First-principles data

| Formula | Symmetry | Case | Theory | Remark | Result |
|---|---|---|---|---|---|
| Rb3Mn2Br7 | I4/mmm | - | DD-r2SCANH | not the ground state | calculated max. energy gap near EF 4.511 eV; calculated E_LUMO − E_HOMO 4.511 eV; largest atomic spin magnetic moment 4.627 Bohr magnetons |
| CuSrNaF6 | P312 | neutral Sr self-interstitial, 27-atom simulation cell | DD-r2SCANH | doubtful | calculated max. energy gap near EF 6.145 eV |